DFT results

formula	case	theory	remark	adsorption energy, defined as E(adsorbate/surface) − E(surface) − E(free adsorbate) [eV]
dimethylaluminum chloride (DMAC) adsorbed on Cl-terminated Si(111) with one Cl per outermost Si atom	adsorbed as the whole molecule, 0.87 per square nanometre	ωB97M-V//r²SCAN+rVV10	not checked against measurements; counts from the monomer, though the vapour can be largely dimers	-0.43